DFT results

r2SCAN meta-GGA gives SrLaCuS3 in Pnma an E$_f$ of -2.0 eV atom⁻¹. r2SCAN+rVV10 predicts that CsNaLiBi in P-3m1 has a bulk elastic modulus of 14 GPa. r2SCAN meta-GGA predicts that Ba3TiNb32O56 in Pm has a magnetic moment of 0.0 μB per atom. r2SCAN meta-GGA predicts that a (2-1-11)-oriented surface of Pt$_8$Sn in P-31m has a specific surface energy of 1.5 J m⁻². r2SCAN meta-GGA predicts that Ca$_3$Lu$_2$Ge$_5$ in Pnma has a magnetic moment of 0.0 μB per atom. r2SCAN+rVV10 predicts that a (0001)-oriented surface of CaMgW$_2$N$_4$ in P-3m1 has a specific surface energy of 2.1 J m⁻². r2SCAN meta-GGA predicts that Gd$_8$Ta$_7$ReO$_{32}$ in C2 has a mean atomic volume of 13 Å³/atom. r2SCAN meta-GGA gives the (10-14) surface of CaMgS2 in R-3m an ionisation energy of 5.3 eV. r2SCAN meta-GGA predicts that Al$_3$Mo$_8$N$_{16}$ in P6$_3$/mmc has a bulk elastic modulus of 307 GPa. r2SCAN meta-GGA predicts that a (001)-oriented surface of ErScNi in Pm (no spin) has a specific surface energy of 1.2 J m⁻². r2SCAN meta-GGA gives La$_2$HgTiO$_6$ in P2$_1$/c a magnetic moment of 0.0 μB per atom. HSE06 hybrid DFT predicts that LiCuAl$_2$O$_4$ in P-3m1 has a calculated bandgap energy of 4.1 eV. HSE06 hybrid DFT gives CaGdLuO$_4$ in Imma a calculated bandgap energy of 5.3 eV. r2SCAN meta-GGA predicts that actinium oxyfluoride in R-3m has a magnetic moment of 0.0 μB per atom. r2SCAN meta-GGA predicts that zinc metagermanate in C2/c has a modulus of rigidity of 57 GPa and a Young modulus of 153 GPa. HSE06 hybrid DFT predicts that Pb$_{21}$CoV$_7$O$_{32}$(PO$_4$)$_6$ in R3 has a calculated bandgap energy of 2.6 eV. r2SCAN+rVV10 gives Dy$_2$CF$_2$ in P-3m1 an E$_f$ of -2.8 eV atom⁻¹. r2SCAN+rVV10 predicts that Cd$_2$Sb$_4$SiBr$_8$ in P3m1 has a bulk elastic modulus of 15 GPa. r2SCAN+rVV10 predicts that LaCuTe$_2$ in Pnma has a bulk elastic modulus of 44 GPa. r2SCAN+rVV10 predicts that Nb3AsS3 in P63/m has a modulus of rigidity of 57 GPa and a Young modulus of 144 GPa. r2SCAN+rVV10 gives a (02-21)-oriented surface of Ba$_3$Pt$_2$ in R-3 a specific surface energy of 0.6 J m⁻². r2SCAN meta-GGA predicts that Mn$_3$Hf$_2$N$_5$ in R-3m has a bulk elastic modulus of 190 GPa. r2SCAN+U predicts that Ni$_{18}$Rh$_2$O$_{21}$ in C2/m has an E$_f$ of -1.2 eV atom⁻¹. r2SCAN meta-GGA predicts that SrZn$_3$Te$_4$ in I-42m has an E$_f$ of -0.8 eV atom⁻¹. r2SCAN meta-GGA predicts that Ti4C3N in C2/m has a magnetic moment of 0.0 μB per atom. r2SCAN+rVV10 predicts that InGa3Sb4 in P-43m has a bulk elastic modulus of 53 GPa. r2SCAN meta-GGA predicts that Ru2PtAl4 in I4/mmm has a density of 8.76 g/cm3, an E$_{hull}$ (compound itself excluded from the hull) of 18 meV/atom, an energy of cohesion of 5.55 eV atom⁻¹ and an electronic density of states at the Fermi level N(E$_F$) of 0.15 per eV per atom. r2SCAN+U gives Ca$_8$PbCu$_7$F$_{32}$ in P1 a density of 4.23 g/cm3 and an E$_{hull}$ (compound itself excluded from the hull) of 18 meV/atom. r2SCAN meta-GGA gives a (0001)-oriented surface of KGd(CO$_3$)$_2$ in R-3 a specific surface energy of 0.3 J m⁻². r2SCAN meta-GGA predicts that the (103) surface of YCo2Si2 in I4/mmm (no spin) has a work function φ of 4.1 eV. r2SCAN+rVV10 predicts that YInTe2 in P63/mmc has a density of 5.71 g/cm3 and an energy of cohesion of 4.14 eV atom⁻¹. r2SCAN+D4 gives LiC$_{32}$O$_4$N$_2$H$_{33}$ in P1 a density of 1.42 g/cm3 and an E$_{hull}$ (compound itself excluded from the hull) of 195 meV/atom.